| formula | symmetry | system | method | mean outward shift of the defect site's first shell of neighbours [Å] | largest shift of a host atom [Å] |
|---|---|---|---|---|---|
| LaPd2Sb2 | P4/nmm | neutral Sb vacancy (4-fold site), 30-atom cell | r2SCAN meta-GGA | -0.010 | 0.153 |